At the r²SCAN level, Hf2Ni4ZnGa [P-3m1] (-1.6% uniaxial strain along [1-100]) shows an electronic density of states near the Fermi level (within about 0.2 eV) of 0.600 states/eV per atom, a strain energy of 1.946 meV per atom and a uniaxial stress (tension positive) of -2.816 GPa.